With r2SCAN, we obtain for Pt₂B in Fddd a minimum Drude plasma frequency over polarization directions of 5.48 eV and a lowest-energy plasmon of 21.34 eV. With r2SCAN, we obtain for Zr₄CS in C2/m a net magnetization of 0.00 μB per atom. Calculations on Y₂IrO₆ in P4₂/mnm with r²SCAN with spin–orbit coupling yield a local orbital moment on Ir for spin quantisation along the c axis of -0.011 μB and an Ir orbital magnetic moment (spin quantization axis along [1 −1 0]) of -0.033 μB. Calculations on chalcopyrite BeSnN₂ with r2SCAN yield an effective mass of the hole polaron of 1.1 m_0. With r2SCAN, we obtain for Os₃Be₁₇ in Im-3 a principal component of the electric field gradient at the osmium site of -15.7 ×10²¹ V/m², an EFG asymmetry parameter η at the Os site of 0.75, a size of the Os NMR quadrupolar coupling C_Q of 326 MHz and a highest nuclear quadrupole resonance frequency of osmium of 178 MHz. With r²SCAN+U, we obtain for Ni₃Mn₂V(PO₄)₆ in P1 an average Bader volume per Ni atom of 8.4 Å^3, an average Bader volume per Mn atom of 9.2 Å^3, an average Bader volume per V atom of 6.4 Å^3, an average Bader volume per P atom of 2.9 Å^3 and an average Bader volume per O atom of 14.7 Å^3. Calculations on the 193Ir Mössbauer spectrum of Ba6Sr8Ir in R-3 with r2SCAN yield an Ir quadrupole splitting of 0.14 mm/s, a principal component of the electric field gradient at the iridium site of 0.93 ×10²¹ V/m² and an EFG asymmetry parameter η at the Ir site of 0.00. With r²SCAN+rVV10 shifted to the HSE06 gap, we obtain for Sr₃SnTe₄ in P4/mmm a real part of the complex refractive index at 589 nm of 2.46. Calculations on La₆IO₁₂ in R-3 with r2SCAN yield a calculated minimum vertical gap between the valence and conduction bands of 0.58 eV and a calculated energy gap including spin-orbit interaction of 0.55 eV. Calculations on ZnPd₂AuO₆ in Cmmm with r2SCAN yield a principal component of the electric field gradient at the gold site of 33.7 ×10²¹ V/m² and an EFG asymmetry parameter η at the Au site of 0.26. With r²SCAN with spin–orbit coupling, we obtain for Zr4Co3Ru in Pmmm a m_orb(Ru) for M ∥ a of 0.008 μB. Calculations on LaPdPtIn in P-3m1 with r2SCAN yield a principal component of the electric field gradient at the platinum site of 6.01 ×10²¹ V/m² and an EFG asymmetry parameter η at the Pt site of 0.00. With r2SCAN, we obtain for the 197Au Mössbauer spectrum of AuZn2Ga8 in C2/m an Au quadrupole splitting of 0.43 mm/s, a principal component of the electric field gradient at the gold site of 3.66 ×10²¹ V/m² and an EFG asymmetry parameter η at the Au site of 0.80. Calculations on SrRhSbO₆ in P312 with r²SCAN with spin–orbit coupling yield a local orbital moment on Rh for spin quantisation along the c axis of 0.028 μB and an O orbital magnetic moment (spin quantization axis along [1 −1 0]) of 0.008 μB. Calculations on VN in contact with BAs(001) with r2SCAN yield an interface energy per unit area of 1.43 J m-2. Calculations on Ba3TiIr2O9 in P63/mmc with r2SCAN yield a size of the Ir NMR quadrupolar coupling C_Q of 171 MHz and a highest nuclear quadrupole resonance frequency of iridium of 85.7 MHz.